DFT results

hexagonal Sc$_4$As$_3$Te (space group P6$_3$/mmc, no. 194) / HSEsol / near-Fermi-level density of states (DOS, window half-width ≈ 0.4 eV): 0.231 states/eV per atom
rhombohedral Y$_4$Ag$_2$ZnAl (space group R$\bar{3}$m, no. 166) / BEEF-vdW (remark: doubtful: it includes the strain energy of another functional's geometry) / E$_f$: -0.34 eV per atom
tetragonal MgCo$_2$B$_2$ (space group I4/mmm, no. 139), lithium atom occupying a magnesium lattice site (LiMg), 1/5 substitution / r2SCAN meta-GGA / ΔE$_{sub}$: 0.50 eV
rhombohedral CuO$_2$Br(11$\bar{2}$0) slab (space group R$\bar{3}$m, no. 166), thickness t = 9.4 Å / DFT (PBEsol) / near-Fermi-level density of states (DOS, window half-width ≈ 0.2 eV): 0.759 states/eV per atom / electron spin polarization in an energy window around E$_F$: -1.08 % / max. atomic spin moment m$_s$: 0.220 μ_B
monoclinic Sc$_3$AlO$_6$ (space group C2/m, no. 12), zirconium atom occupying a scandium lattice site (ZrSc) (5-fold site), 1/12 substitution / r2SCAN meta-GGA / ΔE$_{sub}$: 1.84 eV
LaPdBi2 (space group C2/m), neutral Pd vacancy, 32-atom cell / HSE06 hybrid DFT / near-Fermi-level density of states (DOS, window half-width ≈ 0.4 eV): 0.449 states/eV per atom
orthorhombic ordered PbSe$_{0.25}$Te$_{0.5}$S$_{0.25}$ (space group Cmmm, no. 65) / r2SCAN meta-GGA / bulk elastic modulus: 47 GPa
RhCoCu2Al6 (space group P3m1) / vdW-DF (remark: doubtful: it includes the strain energy of another functional's geometry) / E$_f$: -0.42 eV per atom
tetragonal TaPd(110) slab (space group P4/nmm, no. 129), thickness t = 9.3 Å / DFT (PBEsol) / near-Fermi-level density of states (DOS, window half-width ≈ 0.2 eV): 0.833 states/eV per atom
tetragonal Mn$_2$In$_3$ (space group P4/m, no. 83) / DFT (PBEsol) (remark: not the ground state) / E$_f$: 0.27 eV per atom
cubic PdCu$_7$ (space group Fm$\bar{3}$m, no. 225), silver atom occupying a palladium lattice site (AgPd), 1/4 substitution / SCAN+rVV10 (remark: doubtful: it includes the strain energy of another functional's geometry) / ΔE$_{sub}$: 0.96 eV
BaPdSn3 (space group I4mm), (100) surface, 7.3 Å film / r2SCAN meta-GGA / specific surface energy: 0.64 J m⁻²
tetragonal Hf$_5$Ru$_4$Co(110) slab (space group P4/mmm, no. 123), thickness t = 4.5 Å / r2SCAN meta-GGA / specific surface energy: 2.23 J m⁻²
La2Y2Sn2O (space group I4/mmm), neutral Sn-on-Y antisite, 35-atom cell / DFT (PBEsol) / near-Fermi-level density of states (DOS, window half-width ≈ 0.4 eV): 0.756 states/eV per atom
Ta3TiCu3 (space group P-6m2) / DFT (PBEsol) / cell volume per atom: 14.8 A^3/atom
RuIn2 (space group P4/mmm), Mg substituting for In, 1 in 16 / vdW-DF3-opt2 / near-Fermi-level density of states (DOS, window half-width ≈ 0.4 eV): 0.485 states/eV per atom
orthorhombic TlHgCl$_3$ (space group Pnma, no. 62) / MS1 (remark: doubtful: it includes the strain energy of another functional's geometry) / E$_f$: -0.76 eV per atom
Zr2CoSi2 (space group C2/m), (010) surface, 7.7 Å film / MACE-MPA-0 (machine-learned potential) / specific surface energy: 2.22 J m⁻²
NbNi2Al5 (space group C2/m), Co substituting for Ni, 1 in 8 / HSE06 hybrid DFT / near-Fermi-level density of states (DOS, window half-width ≈ 0.4 eV): 0.208 states/eV per atom
La3Mn2Sb3O14 (space group R-3m) / r2SCAN+rVV10 / max. atomic spin moment m$_s$: 4.383 μ_B
trigonal Nb$_6$Mn$_3$O$_{11}$ (space group P$\bar{3}$m1, no. 164), neutral niobium-site vacancy (VNb), 40-atom cell, chemical potentials of the pure elements / r2SCAN meta-GGA (remark: not the ground state) / formation energy: 3.43 eV
trigonal NbWMoS$_6$ (space group P3m1, no. 156), neutral sulfur self-interstitial (S$_{i}$), 36-atom cell, chemical potentials of the pure elements / SOGGA (remark: doubtful: it includes the strain energy of another functional's geometry) / formation energy: 1.69 eV
orthorhombic Hf$_3$CuC (space group Cmcm, no. 63) / PET-OMAD-S (machine-learned potential) / cell volume per atom: 16.1 A^3/atom
cubic TiCu$_2$ (space group Fd$\bar{3}$m, no. 227), tantalum atom occupying a titanium lattice site (TaTi), 1/8 substitution / MVS (remark: doubtful) / total magnetization of the cell: 15.44 μ_B